TaC (space group P63/mmc), neutral C interstitial, 36-atom cell, Ta-rich; r²SCAN; E_form: 3.97 eV
Pd2Si(111) surface (space group Fm-3m), 13.1 Å film; r²SCAN; mean distance to the closest neighbouring atom: 2.432 angstrom; height difference between the highest and lowest nuclei in the film: 11.12 angstrom; shortest interatomic distance: 2.406 angstrom
MgPb2Sn2Se5 (space group Imm2), neutral Sn monovacancy (site 2 of 2), 30-atom cell; DFT-LDA; calculated largest energy gap near the Fermi level: 0.270 eV; calculated E_gap (HOMO-LUMO): 0.032 eV
CsK2InCl6 (space group R3); HSE; calculated largest energy gap near the Fermi level: 5.205 eV; calculated E_gap (HOMO-LUMO): 5.205 eV
ScCoCuSn (space group F-43m), substitutional Fe on the Cu site, 1 in 8; GGA-PBEsol; density of states N(E) averaged over approximately EF ± 0.4 eV: 0.682 states/eV per atom
ZrCoPt2, thin (100)-oriented layer, about 8 Å thick ({110} on the underlying tetragonal axes), with Ir for the outermost Co; GGA-PBEsol; calculated VBM–CBM gap: 0.00 eV
Ba2SrCa (space group P4/mmm), substitutional Y on the Sr site, 1 in 8; GGA-PBEsol; energy of substitution: 0.65 eV
SnGe3Se8 (space group C2), substitutional P on the Se site (site 4 of 4), 1 in 24; r²SCAN; total spin magnetic moment of the cell: 1 μ_B; maximum local spin moment: 0.461 μ_B
Ga5AlP4Sb2 (space group Pmm2), N substituting for P (next to 4 Ga), 1 in 8; HSE; calculated largest energy gap near the Fermi level: 0.319 eV; calculated E_gap (HOMO-LUMO): 0.319 eV
GeSi2 (space group Fmmm), neutral Ge monovacancy (next to 2 Ge and 2 Si), 60-atom cell; HSE; calculated E_gap (HOMO-LUMO): 0.000 eV
Cd2Zn5S6Se (space group R3m); HSE; calculated largest energy gap near the Fermi level: 1.777 eV; calculated E_gap (HOMO-LUMO): 1.777 eV
Rb2K4SbBi (space group P-6m2); PET-OMat-S (machine-learned potential); E_f: -0.36 eV per atom